Q: What does GGA-PBEsol give for the (101) surface of La3GaC (space group Pnma)?
A: The specific surface energy is 0.8 J m-2.

Q: What does r2SCAN+rVV10 give for Bi4MgS7 (space group C2/m)?
A: The net magnetic moment μ is 0.0 μB per atom.

Q: What does r²SCAN give for a (100)-oriented surface of fcc Hg?
A: The specific surface energy is 0.2 J m-2.

Task: estimate the r²SCAN result for Hf3NbC4 (space group Cmmm).
Answer: formation energy -1.0 eV per atom

Task: estimate the HSE result for ZnHfN2 (space group P3m1).
Answer: calculated electronic band gap 3.4 eV

Task: estimate the HSEsol result for LiBa24Sb6I29 (space group Cm).
Answer: calculated electronic band gap 0.7 eV

Task: estimate the RPBE result for a (001)-oriented surface of Ag3As2O7 (space group Pnma) (slab: large) (remark: relaxed again to an a axis 21% longer than its try's).
Answer: OH adsorption energy using the revised PBE functional of Hammer, Hansen and Nørskov 1.69 eV

Q: What does HSE give for Pb3CdS4 (space group R-3m)?
A: The calculated electronic band gap is 1.1 eV.

Q: What does r²SCAN give for the (100) surface of VMo3C3 (space group Pm-3m)?
A: The H2O adsorption energy ΔE_ads in the molecular state from r2SCAN is -0.65 eV.

Q: What does r2SCAN+rVV10 give for Hg5Cd12GeSe6S12 (space group Cm)?
A: The mean atomic volume is 26 Å³/atom.

Q: What does HSE06+TS (on r2SCAN+rVV10's structures) give for 2H-NbSe2 (space group P63/mmc) (scheme: MBD-FI, parts: layers)?
A: The HSE06 exfoliation energy E_exf with TS dispersion correction is 32.4 meV/Å².

Task: estimate the r2SCAN+U result for BeV2O6 (space group P-1) (element: Li).
Answer: mean binding energy of lithium atoms in the host's interstices 3.02 eV, average lithium insertion voltage 3.02 V, relative volume change on filling with lithium -8.5 %, inserted Li per f.u. 1 and energy above the convex hull of competing phases when fully loaded with lithium 83 meV atom⁻¹

Q: What does r²SCAN give for a (2-1-12)-oriented surface of SrHfTeO6 (space group P312)?
A: The specific surface energy is 1.0 J m-2.

Q: What does r²SCAN give for PdCu47Ge6 (space group P-6)?
A: The density is 9.12 g/cm³, the decomposition energy ΔE_d (compound minus competing phases) is 13 meV atom⁻¹, the cohesive energy per atom is 3.90 eV per atom and the density of states at the Fermi level is 0.28 per eV per atom.

Task: estimate the r2SCAN+rVV10 result for a (210)-oriented surface of ordered Mg0.75Cd0.25Se (space group P-43m).
Answer: specific surface energy 0.8 J m-2

Task: estimate the r²SCAN result for CaHf7S12 (space group Cmcm).
Answer: bulk elastic modulus 67 GPa

Q: What does r2SCANh give for Ti2TaP6TeO24 (space group R3)?
A: The calculated electronic band gap is 3.1 eV.

Task: estimate the an optimally tuned hybrid (PBE-based, with a spin-orbit correction) result for ordered AlAs0.0625P0.9375 (space group P2/m).
Answer: offset of the lowest direct gap above the band gap, calculated with the optimally tuned hybrid 0.11 eV

Task: estimate the r2SCAN+rVV10 result for Gd2GeO5 (space group P21/c).
Answer: elastic shear modulus 57 GPa and Young's modulus (Y) 149 GPa

Task: estimate the r²SCAN result for AlHfTaN4 (space group P4122).
Answer: net magnetic moment μ 0.0 μB per atom

Task: estimate the r²SCAN result for the (101) surface of SrLaAlTiO6 (space group Pmmm).
Answer: specific surface energy 1.6 J m-2

Q: What does r²SCAN give for a (0001)-oriented surface of ordered Mg2.5Zn0.5NiSbTe2 (space group R3m) (remark: on the first side of (0001), with the saddle 0.56 eV below the gas)?
A: The H2 dissociation barrier starting from the gas-phase molecule at the r2SCAN level is 0 eV.

Q: What does r²SCAN give for CaGaAlO4 (space group Imma)?
A: The bulk elastic modulus is 171 GPa.

Task: estimate the HSE result for Y2Pd2O5 (space group P42/m).
Answer: calculated direct band gap 3.16 eV and calculated SOC-corrected band gap 2.98 eV